DFT results

Task: estimate the HSE03 result for a (10-10)-oriented trigonal LaScNi<sub>2</sub>Sn<sub>2</sub> surface (P-3m1) (t<sub>film</sub> = 7.6 Å).
Answer: work function 4.60 eV

Q: What does rVV10 give for La substituting for Hf in HfCl2Br2 (P2/c) (1 in 6)?
A: The net magnetic moment of the simulation cell (spin only) is 1 μ_B and the maximum spin magnetic moment on a single atom is 0.307 μ_B.

Task: estimate the PBEsol result for a Va<sub>Cd</sub><sup>×</sup> center in orthorhombic Fr<sub>2</sub>CdSe<sub>2</sub> (Ibam) (30-atom simulation cell).
Answer: net magnetic moment of the simulation cell (spin only) 2 μ_B and maximum spin magnetic moment on a single atom 0.223 μ_B

Task: estimate the MACE-MPA-0 (machine-learned potential) result for a Va<sub>In</sub><sup>×</sup> center (site 1 of 2) in triclinic ordered In<sub>0.25</sub>Ga<sub>0.375</sub>Al<sub>0.375</sub>Sb (P1) (32-atom supercell, referenced to the pure elements).
Answer: formation energy 1.47 eV

Task: estimate the r²SCAN result for a Va<sub>O</sub><sup>×</sup> center (next to 1 Mg, 2 Sn and 1 Zn) in orthorhombic MgZnSnO<sub>4</sub> (Imma) (28-atom supercell, referenced to the pure elements).
Answer: formation energy 5.00 eV

Q: What does MVS give for a (11-20)-oriented rhombohedral AuSb surface (R-3m) (t<sub>film</sub> = 6.1 Å)?
A: The work function is 4.68 eV.

Task: estimate the MACE-MPA-0 (machine-learned potential) result for monoclinic In<sub>4</sub>Al<sub>2</sub>AsSb<sub>5</sub> (C2).
Answer: bulk modulus B 45 GPa

Q: What does HSE06 give for Ca2AgAu3Si2S8 (P2)?
A: The onset of the high-absorption region (α ≥ 10/μm) is 3.515 eV, the reflectivity at 589 nm is 18.96 %, the index of refraction at 589 nm is 2.542, the Im(ñ) at 589 nm is 0.003, the index of refraction at 193 nm is 2.354 and the Im(ñ) at 193 nm is 1.437.

Q: What does HSE06 give for a (111)-oriented cubic Rb<sub>2</sub>ZrBr<sub>6</sub> surface (Fm-3m) (t<sub>film</sub> = 6.1 Å)?
A: The calculated band gap E<sub>g</sub> is 4.11 eV.

Task: estimate the r²SCAN result for a Va<sub>Al</sub><sup>×</sup> center (site 1 of 2) in rhombohedral CdAl<sub>2</sub>SnO<sub>6</sub> (R3) (40-atom simulation cell).
Answer: calculated maximum bandgap in the neighbourhood of the Fermi energy 2.189 eV and calculated highest occupied to lowest unoccupied eigenvalue gap 0.254 eV

Task: estimate the EAM (force field) result for the (100) surface of Zr8Cu (I4/mmm) (14.2 Å film).
Answer: γ<sub>surf</sub> 1.46 J/m2

Task: estimate the MACE-MPA-0 (machine-learned potential) result for a (110)-oriented tetragonal Co<sub>4</sub>NiIn<sub>5</sub> surface (P4/mmm) (t<sub>film</sub> = 8.7 Å).
Answer: γ<sub>surf</sub> 1.10 J/m2